{"formula": "Ge₂I₆Sr", "sg": "C2/m, monoclinic", "xc": "r²SCAN+rVV10", "shortest distance from I to its first shell of neighbours [Å]": 2.961, "longest distance from I to its first shell of neighbours [Å]": 3.276}
{"formula": "C₄H₇BrINTe₂", "sg": "Cc, monoclinic", "xc": "HSE06 hybrid DFT", "shortest distance from I to its first shell of neighbours [Å]": 2.756, "longest distance from I to its first shell of neighbours [Å]": 3.474}
{"formula": "BiSeI (bismuth selenide iodide)", "sg": "P2₁/m, monoclinic", "xc": "r²SCAN+D3(BJ)", "shortest distance from I to its first shell of neighbours [Å]": 3.244, "longest distance from I to its first shell of neighbours [Å]": 3.319}
{"formula": "CdI₃", "sg": "C2, monoclinic", "xc": "r2SCAN meta-GGA", "shortest distance from I to its first shell of neighbours [Å]": 2.817, "longest distance from I to its first shell of neighbours [Å]": 2.938}
{"formula": "C6I6", "sg": "P21/c", "xc": "HSE06+D3", "shortest distance from I to its first shell of neighbours [Å]": 2.088, "longest distance from I to its first shell of neighbours [Å]": 2.091}
{"formula": "ordered TiBr₁.₅Cl₀.₅I", "sg": "Pm, monoclinic", "xc": "HSE06+D3", "shortest distance from I to its first shell of neighbours [Å]": 2.716, "longest distance from I to its first shell of neighbours [Å]": 2.824}